Calculated properties

Task: estimate the r2SCAN+rVV10 result for a surface Ta atom (bonded to H and 5 N; 0.6 Å below the adsorbate-free surface's top heavy atom; one of 3 alike) beside reacted SiH3Cl (split into SiH2 (on N and Ta), H (on Ta) and Cl (on Ta)) on clean cubic TaN(100) in a distorted geometry (coverage 0.65 per nm²) (remark: the thin slab distorts; the surface is metastable, as it has a lower form; other products may be lower).
Answer: Ta–H bond length 1.96 Å, distance from Ta to its nearest bonded N neighbour 2.21 Å and largest bonded Ta–N distance 2.35 Å

Q: What does HISS give for a C vacancy near the nitrided SiO2/4H-SiC interfaces on both polar faces (6.4 Å into the 4H-SiC from interface 1, the Si face, (0001), of 4H-SiC against nitrided SiO2, at a site bonded to 4 Si) (remark: one site in one model; shallow levels aren't counted)?
A: The equilibrium defect charge at EF − EV = 0, referenced to the 4H-SiC valence band is 2 e and the q at EF = E_CBM (4H-SiC) is -2 e.

Q: What does r2SCAN+rVV10 give for a Pca2_1 Hf0.5Zr0.5O2 (100) slab in vacuum (6 cation layers) (polar axis c, Hf and Zr in alternate planes, with 2 H2O taken up on each face per 26 Å² cell) (remark: not checked against measurements)?
A: The relative change in interlayer spacing from the bulk value for cation layers 3 and 4 (layer 1 at the positive face of the polarisation) is 0.2 %, the relative change in interlayer spacing from the bulk value for cation layers 4 and 5 (layer 1 at the positive face of the polarisation) is 0.2 % and the relative change in interlayer spacing from the bulk value for cation layers 5 and 6 (layer 1 at the positive face of the polarisation) is 0.9 %.

Q: What does HISS give for the O vacancy neighboring H in an interstitial position in m-hafnium oxide (on the O site with 3 Hf neighbours at a mean 2.08 Å, net spin 1 μB at charge 0 and 0 μB at charge -1, in a metastable form at charge -1) (remark: one charge is never the lowest (negative U); such values missed their lab check)?
A: The vertical photoionization energy for electron emission from charge state -1 is 2.46 eV.

Q: What does harmonic transition-state theory on r2SCAN+rVV10//rev-vdW-DF2 give for the reaction Me-amd* → CH3CNCH3* + CH3N* on Al/Cu-terminated θ-CuAl2(101) (Me-amd: N,N'-dimethylacetamidinate) (remark: the same calculation in rev-vdW-DF2 missed its lab check on barriers)?
A: The log₁₀ of the forward rate constant kf (s⁻¹) at 200 °C is 1.5, the log₁₀ of the forward rate constant kf (s⁻¹) at 300 °C is 3.5, the log₁₀ of the forward rate constant kf (s⁻¹) at 400 °C is 4.8 and the log10 kb (s⁻¹ per site, unit coverages) at 300 °C is 0.8.

Q: What does optB88-vdW//rev-vdW-DF2 give for the reaction AlH(N(CH3)3)* → Al(N(CH3)3)* + H* on Al/Ru-terminated RuAl(110) (remark: this method puts whole depositions too far uphill)?
A: The reaction energy for separately adsorbed reactants and products is 0.04 eV.

Q: What does r2SCAN molecular dynamics give for one impact of a neutral 25 eV He atom on rearranged form of amorphous Si3N4 with F and NH (incident along the normal, aimed at a point 0.1 Å from the highest Si atom, on a line that passes 0.69 Å from F 0.6 Å above the top and 0.10 Å from Si 0.8 Å below the top, slab at 0 K, depths below the host's highest atom, negative above it) (remark: one trajectory, not a mean; a learned potential made the glass)?
A: The net potential-energy increase ΔEp after 0.4 fs is 0.01 eV, the net potential-energy increase ΔEp after 2.2 fs is 0.08 eV, the net potential-energy increase ΔEp after 4.1 fs is 1.06 eV, the net potential-energy increase ΔEp after 6.1 fs is 8.23 eV, the net potential-energy increase ΔEp after 7.1 fs is 11.72 eV and the net potential-energy increase ΔEp after 8.7 fs is 6.61 eV.

Task: estimate the result of a mean-field microkinetic model on RPBE//rev-vdW-DF2 (worse than guessing on published processes) for thermal ALD of NiSi from sequential Ni(C3H5)(C5H5) and then Si3H8 pulses on mixed Ni/Si-terminated NiSi(010) (b < a < c axis setting) (doses: 10 Pa for 2 s then 100 Pa for 10 s, with 5 s purges) (remark: this model missed its lab check; growth from the precursor alone may be false; the precursor already loosens a ligand as it lands; the model has no sink for the precursor's carbon, so any that stays limits growth; saturation is unsure, as dense layers rebuild the surface; unlimited, CVD-like growth from an endless supply of gas, with solid C favoured).
Answer: net growth per cycle (GPC) of Ni at 400 °C 8.0 atoms/nm² and net growth per cycle (GPC) of Si at 400 °C 8.4 atoms/nm²

Q: What does r2SCAN+rVV10//rev-vdW-DF2 give for RuCl4 adsorbed on Ru(0001) with an O precoverage of 9.8 nm⁻² (1.02 nm² cell) (remark: the same calculation in rev-vdW-DF2 missed its lab check on clean surfaces; it may split as it lands; may be bound too weakly, as this method favours another spin)?
A: The weakening of adsorption relative to the clean surface (positive if weaker) is 3.72 eV.

Q: What does DD-PBE0 on r2SCAN geometries give for an extra Mn atom in hydrogenated amorphous silicon carbonitride (SiCN:H) with 39% H (charge 0, mean over cells) (remark: not checked against measurements; the glass is a bond-switching model; a lower path may be missing)?
A: The migration barrier over 10 Å from the lowest-energy site is 2.87 eV.

Task: estimate the r2SCAN meta-GGA result for a Zn atom (with a share of the trapped electrons; neighbours O at 1.93 and 2.05 Å; nearest metal Zn at 2.58 Å; 1.93 Å from the defect) at an O vacancy holding one H (charge -1; as H on metal; the missing O was bonded to 2 In and 2 Zn; nearest metals Zn at 1.9 Å, In at 1.9 Å, Zn at 2.1 Å, In at 2.4 Å and Zn at 2.7 Å) in amorphous indium-zinc oxide (1:3 In:Zn) (remark: not checked against measurements; a learned potential made the glass; it may ionize in a larger cell; metals trap two of the electrons, and in HSE06 such forms are almost never as stable as charge +1; without the cell's charged background, about 0.2 eV higher per unit of positive charge; with the core hole its sign may differ).
Answer: Zn 1s binding energy shift without final-state effects, relative to the Zn average in the defect-free film 1.18 eV and Zn 1s binding energy shift in the initial-state approximation, relative to the same atom without the defect -0.03 eV

Task: estimate the r2SCAN ΔSCF on r2SCAN+rVV10 geometries result for a surface Ti atom (bonded to H and 9 Ti, and to O of the adsorbate; 0.1 Å above the adsorbate-free surface's top heavy atom; one of 2 alike) beside reacted iPrOH (split into C3H7O (on Ti) and H (on Ti)) on bare Ti(0001) surface (coverage 0.84 per nm²) (remark: its lab check passed, but had no case like this; other products may be lower).
Answer: BE(Ti 2p3/2) relative to the Fermi edge with single-line experimental calibration 453.91 eV, EB(Ti 2p3/2) − EB(substrate Ti 2p3/2) 0.18 eV, Ti 2p3/2 BE shift from the substrate line (initial-state part only) 0.37 eV and Ti 2p3/2 XPS shift due to final-state effects, measured from the substrate's own peak -0.19 eV

Task: estimate the r2SCAN ΔSCF on r2SCAN+rVV10 geometries result for an O atom (bonded to S and Zn of the surface; O-surface S 1.65 Å, O-surface Zn 1.99 Å) of reacted O3 (split into 3 × O (on S and Zn)) on bare zinc-blende ZnS(110) (coverage 0.82 per nm²) (remark: its lab check passed, but had no case like this; other products may be lower).
Answer: EB(O 1s) (adsorbate-free surface E_vac = 0, calibrated to one experimental line) 536.55 eV

Task: estimate the LAK on r2SCAN geometries result for Si_Mg-doped MgZnO2 (Pmc21) at 6.25% site fraction, 1.3×10²¹ Si/cm³ (ordered alloy, periodic array of neutral dopants, at the undoped r2SCAN lattice, no spin-orbit coupling) (remark: not checked against measurements).
Answer: impurity potential seen by electrons 1.26 eV from EC at a crystal momentum transfer of 0.74 Å⁻¹ (rms matrix element × V_cell) 49 eV Å³

Q: What does rev-vdW-DF2 give for the band of the C-C stretch of CH2 bonded to two C (mixed with the bend of CH bonded to two C and Ir; rock of CH2 bonded to two C; the 3rd highest in wavenumber of 4 such; one mode per cell) at the reacting site after the step O-H* + Ir(EtCp)(cod) → O-Ir(cod)* + EtCpH (cod = 1,5-cyclooctadiene) on hydroxylated α-cristobalite SiO2(101) (single silanols, 4.9 OH/nm²) (1.6 nm² cell) (remark: not checked against measurements; the product may have lower forms)?
A: The infrared intensity per cell for polarization perpendicular to the surface is 1.3 km/mol.

Task: estimate the r2SCAN-D4/SMD//B3LYP-D4 result for Si nitride Si-N scission by HF (Si(NH2)2(OH)-NHSiH3 cluster, aqueous phase) (1 further explicit water, etchant at 1 mol/L, associative path) (remark: this method missed its lab check).
Answer: Gibbs free energy of association of the separated reactants into the reactant complex at 25 °C -6.4 kJ mol⁻¹, first transition-state free energy referenced to the reactants at infinite separation (silicon–fluorine bond formation, 25 °C) 9.3 kJ mol⁻¹, G_rel of the 1st intermediate (adduct, T = 25 °C, referenced to separated reactants) -61.3 kJ mol⁻¹, ΔG(TS2, 2 H transfers) vs. separated reactants at 25 °C 2.9 kJ mol⁻¹, G_rel of intermediate 2 (adduct, 25 °C, reference: reactants at infinite separation) -12.3 kJ mol⁻¹ and free energy at 25 °C of the third activated complex (cleavage of the Si-N bond) with the separated reactants taken as zero -4.2 kJ mol⁻¹